Simulation summary

r2SCAN predicts that rhombohedral AlSiP (R3m) (+1.5% biaxial strain parallel to (11-20)) has a (11-20) out-of-plane strain of -0.778 %. HSE06 gives hexagonal ZnO (P63mc) (+0.5% biaxial strain parallel to (11-20)) a (11-20) out-of-plane strain of -0.525 %. r2SCAN gives wurtzite GaP (+0.5% biaxial strain parallel to (11-20)) a (11-20) out-of-plane strain of -0.249 %. r2SCAN gives rhombohedral LaIrH6 (R-3m) (-1.2% biaxial strain parallel to (11-20)) a (11-20) out-of-plane strain of 0.684 %. r2SCAN gives α-GaN (+1% biaxial strain parallel to (11-20)) a (11-20) out-of-plane strain of -0.594 %. r2SCAN predicts that hexagonal RbY2InS4 (P-6m2) (-2% biaxial strain parallel to (11-20)) has a (11-20) out-of-plane strain of 1.446 %. r2SCAN gives NiAs-type ScTe (P63/mmc) (+2% biaxial strain in the (11-20) plane) a (11-20) out-of-plane strain of -1.735 %. r2SCAN predicts that hcp Fe (-1.5% biaxial strain parallel to (11-20)) has a (11-20) out-of-plane strain of 1.013 %.